Within scalar-relativistic r²SCAN, an isolated pair of neutral Co and W atoms (lowest electronic state found, spin-unrestricted) is found to have a total spin squared ⟨S²⟩ at an interatomic distance of 1.3 Å of 3.77, a total spin squared ⟨S²⟩ at an interatomic distance of 1.4 Å of 3.78, a total spin squared ⟨S²⟩ at an interatomic distance of 1.5 Å of 3.79, a total spin squared ⟨S²⟩ at an interatomic distance of 1.6 Å of 3.79, a total spin squared ⟨S²⟩ at an interatomic distance of 1.8 Å of 3.80 and a total spin squared ⟨S²⟩ at an interatomic distance of 2 Å of 4.95.
a pair of neutral As and Ba atoms in vacuum (spin-polarized (unrestricted), lowest state found) was studied in scalar-relativistic r²SCAN, where its total spin squared ⟨S²⟩ at an interatomic distance of 0.7 Å equals 8.76, its total spin squared ⟨S²⟩ at an interatomic distance of 0.8 Å equals 0.75, its total spin squared ⟨S²⟩ at an interatomic distance of 0.9 Å equals 0.75, its total spin squared ⟨S²⟩ at an interatomic distance of 1 Å equals 0.75, its total spin squared ⟨S²⟩ at an interatomic distance of 1.1 Å equals 0.75 and its total spin squared ⟨S²⟩ at an interatomic distance of 1.2 Å equals 0.75.
Within scalar-relativistic r²SCAN, a pair of neutral Cu and Sn atoms in vacuum (spin-polarized (unrestricted), lowest state found) is found to have a total spin squared ⟨S²⟩ at an interatomic distance of 0.7 Å of 0.76, a total spin squared ⟨S²⟩ at an interatomic distance of 0.8 Å of 0.76, a total spin squared ⟨S²⟩ at an interatomic distance of 0.9 Å of 0.76, a total spin squared ⟨S²⟩ at an interatomic distance of 1 Å of 0.76, a total spin squared ⟨S²⟩ at an interatomic distance of 1.1 Å of 3.76 and a total spin squared ⟨S²⟩ at an interatomic distance of 1.2 Å of 3.76.
Within scalar-relativistic r²SCAN, a pair of neutral P and Y atoms in vacuum (spin-polarized (unrestricted), lowest state found) is found to have a total spin squared ⟨S²⟩ at an interatomic distance of 1.1 Å of 2.00, a total spin squared ⟨S²⟩ at an interatomic distance of 1.2 Å of 2.00, a total spin squared ⟨S²⟩ at an interatomic distance of 1.3 Å of 2.00, a total spin squared ⟨S²⟩ at an interatomic distance of 1.4 Å of 2.00, a total spin squared ⟨S²⟩ at an interatomic distance of 1.5 Å of 2.00 and a total spin squared ⟨S²⟩ at an interatomic distance of 1.6 Å of 2.01.
a pair of neutral Na and K atoms in vacuum (spin-polarized (unrestricted), lowest state found) was studied in scalar-relativistic r²SCAN, where its total spin squared ⟨S²⟩ at an interatomic distance of 1.5 Å equals 0.00, its total spin squared ⟨S²⟩ at an interatomic distance of 1.6 Å equals 0.00, its total spin squared ⟨S²⟩ at an interatomic distance of 1.8 Å equals 0.00, its total spin squared ⟨S²⟩ at an interatomic distance of 2 Å equals 0.00, its total spin squared ⟨S²⟩ at an interatomic distance of 2.2 Å equals 0.00 and its total spin squared ⟨S²⟩ at an interatomic distance of 2.4 Å equals 0.00.
an isolated pair of neutral Sr atoms (lowest electronic state found, spin-unrestricted) was studied in scalar-relativistic r²SCAN, where its total spin squared ⟨S²⟩ at an interatomic distance of 0.3 Å equals 1.00, its total spin squared ⟨S²⟩ at an interatomic distance of 0.35 Å equals 0.00, its total spin squared ⟨S²⟩ at an interatomic distance of 0.4 Å equals 0.00, its total spin squared ⟨S²⟩ at an interatomic distance of 0.45 Å equals 0.00, its total spin squared ⟨S²⟩ at an interatomic distance of 0.5 Å equals 2.00 and its total spin squared ⟨S²⟩ at an interatomic distance of 0.6 Å equals 0.00.
a pair of neutral Cd and Sb atoms in vacuum (spin-polarized (unrestricted), lowest state found) was studied in scalar-relativistic r²SCAN, where its total spin squared ⟨S²⟩ at an interatomic distance of 2.4 Å equals 0.76, its total spin squared ⟨S²⟩ at an interatomic distance of 2.6 Å equals 3.76 and its total spin squared ⟨S²⟩ at an interatomic distance of 2.8 Å equals 3.77.
a pair of neutral H and Kr atoms in vacuum (spin-polarized (unrestricted), lowest state found) was studied in scalar-relativistic r²SCAN, where its total spin squared ⟨S²⟩ at an interatomic distance of 2 Å equals 0.75, its total spin squared ⟨S²⟩ at an interatomic distance of 2.2 Å equals 0.75, its total spin squared ⟨S²⟩ at an interatomic distance of 2.4 Å equals 0.75 and its total spin squared ⟨S²⟩ at an interatomic distance of 2.6 Å equals 0.75.